Simulation summary

Formula & Symmetry & Case & Theory & Result & experiment \\
\hline
Fe$_{3}$CoNi & No. 42 & - & GGA-PBEsol & d$_{max}$ from Co to its first coordination shell 2.423 Å & - \\
Mg$_{5}$ZnO$_{6}$ & No. 65 & under an applied pressure of 2.5 GPa & r²SCAN & electron effective mass 0.35 m0 & - \\
Ba$_{3}$Sn$_{2}$As$_{4}$ & No. 14 & - & HSE06@PBE & computed direct band gap 1.271 eV & - \\
AuAlSe$_{2}$ & - & 2D form, ε$_{biax}$ = +3% in plane & PBE0@PBE & computed direct band gap 2.160 eV & - \\
HfNbTi$_{2}$O$_{8}$ & No. 35 & +2% [100] uniaxial strain, lateral dimensions fixed & GGA-PBEsol & net spin moment 0.07 Bohr magnetons per atom & - \\
TaWMo$_{2}$As$_{4}$ & No. 187 & - & GGA-PBEsol & volume per atom 20.2 Å3/atom & - \\
fcc Sr & - & - & r²SCAN & computed VBM–CBM gap 0.00 eV & band gap = 0 eV (fcc, a metal, no gap) \\
InAlP$_{2}$ & No. 156 & P3m1 site ordering, fraction of unlike pairs = 33% & PET-MAD-S 1.6 (machine-learned potential) & volume per atom 23.0 Å3/atom & - \\